First-principles data

At the r2SCAN meta-GGA level, SnAg3 [P-6m2] shows a ρλ figure of merit along the worst transport axis of 11.7 ×10⁻¹⁶ Ω m². At the r2SCAN+rVV10 level, ZrC5H5Br3 (cyclopentadienylzirconium tribromide) [P-1] shows a me* (7° from [011]) of 9.0 m_0, an electron mass 19° off the a-axis of 31 m_0 and a me* (12° from [11−1]) of 49 m_0.